HSE12 predicts that VRh$_{3}$ (space group Pm$\bar{3}$m) ([111] axis strained uniaxially by -0.75%) has a density of states N(E) averaged over approximately E$_{F}$ ± 0.2 eV of 0.337 states/eV per atom, a mean Fermi velocity ⟨v$_{F}$⟩ of 7.032 10⁵ m/s, a strain energy of 1.302 meV per atom and a σ$_{uniaxial}$ (tensile > 0) of -4.252 GPa.

PET-MAD-S 1.6 (machine-learned potential) predicts that NbW$_{3}$ (space group P4$_{2}$/mmc) (remark: without LO-TO splitting) has an ω$_{max}$(Γ) of 310 cm-1.

HSEsol predicts that La$_{2}$PtAl$_{3}$ (space group R$\bar{3}$m) (0.5 GPa) has a volume per atom of 21 A^3/atom.

r2SCAN gives 211 MAX phase V$_{2}$AlC an a-axis lattice constant of 2.885 Å, a unit-cell parameter c of 13.12 Å, a theoretical density of 4.948 g cm⁻³, a mean nearest-neighbour (NN) spacing of 2.188 Å, a shortest V nearest-neighbour distance of 2.010 Å and a maximum first-shell V–neighbour separation r$_{max}$ of 2.010 Å. Experiment gives it a = 2.91, c = 13.1 Å (MAX phase, single crystal) and a density of 4.81 g/cm³ (polycrystal).

TASK gives PbCd$_{2}$SeTe$_{2}$ (space group Cm) (ε = +1.5% along [010], all other strain components zero) a calculated E$_{g}$ (direct) of 2.522 eV.

PBEsol predicts that AgCu (space group Pm$\bar{3}$m) (cell parameters taken from PdCu) has a calculated VBM–CBM gap of 0.0 eV.

PBEsol gives InFeB2O6 (space group R-3) (+2% uniaxial strain along [11-20], other dimensions held) (remark: not the ground state) a net spin moment of 0.5 μB per atom.

PBEsol gives Sc$_{2}$Cd (space group Cmcm) (remark: without LO-TO splitting) an ω$_{max}$(Γ) of 243 cm-1.